Simulation summary

orthorhombic Sc₂YN₃ [Immm], at 8 GPa by PET-OMAD-S (machine-learned potential) -> lowest q = 0 optical phonon frequency ν_opt (minus sign if imaginary) 206.4 cm-1
W3PtSi5 [Imm2] by SevenNet-0 (machine-learned potential) -> lowest q = 0 optical phonon frequency ν_opt (minus sign if imaginary) 67.73 cm-1
cubic In₄PAs₃ [P-43m] by PET-OMat-S (machine-learned potential) -> lowest q = 0 optical phonon frequency ν_opt (minus sign if imaginary) 54.61 cm-1
MoSi2-type Au₂Al [I4/mmm] by r²SCAN -> lowest q = 0 optical phonon frequency ν_opt (minus sign if imaginary) 86.33 cm-1
orthorhombic AlGa₃As₄ [Amm2] by PET-OMat-S (machine-learned potential) -> lowest q = 0 optical phonon frequency ν_opt (minus sign if imaginary) 56.59 cm-1
ScAlB2N4 [R3m], on the lattice of GaAlB2N4 by GGA-PBEsol -> lowest q = 0 optical phonon frequency ν_opt (minus sign if imaginary) -88.26 cm-1, average electronic part of the relative permittivity 6.326, directionally averaged long-wavelength refractive index 2.515, birefringence n∥ − n⊥ relative to the optic axis -0.125
1T-HfSe₂ [P-3m1] by PBE+D3(BJ) -> lowest q = 0 optical phonon frequency ν_opt (minus sign if imaginary) 97.28 cm-1, average electronic part of the relative permittivity 12.67; vs measured: electronic permittivity 8.05 (CdI2 type, in the basal plane, 298 K, infrared reflectance)
β-Ge3N4 [P63/m] by GGA-PBE -> lowest q = 0 optical phonon frequency ν_opt (minus sign if imaginary) 106.4 cm-1